compound  system  method  remark  result
formation of RhCl(CO)* and CO* from RhCl(CO)2* on rhodium (111) precovered with C2H5 at an areal density of 5.0 × 10¹⁴ cm⁻²  1.01 nm² of surface per periodic cell  harmonic transition-state theory on RPBE//rev-vdW-DF2  the layer rearranges into a higher form than its reference, and a lower one may exist; the saddle has no imaginary mode on a rigid slab; may be too fast, as any rise to the separated fragments isn't counted  log10 of the rate constant of the forward reaction in s⁻¹ at 200 °C 11.6; log10 of the rate constant of the forward reaction in s⁻¹ at 300 °C 11.7; log10 of the rate constant of the forward reaction in s⁻¹ at 400 °C 11.8
the reaction CH3OH* → CH2OH* + H* on Ru(10-15) precovered with 1.8 acac per nm²  1.69 nm² cell, acac: acetylacetonate  harmonic transition-state theory on r2SCAN+rVV10//rev-vdW-DF2  the same calculation in rev-vdW-DF2 missed its lab check on clean surfaces' barriers  log10 of the rate constant of the forward reaction in s⁻¹ at 200 °C 4.8; log10 of the rate constant of the forward reaction in s⁻¹ at 300 °C 6.1; log10 of the rate constant of the forward reaction in s⁻¹ at 400 °C 7.1; log10(k_rev/s⁻¹) at 300 °C, per site at unit coverages 4.5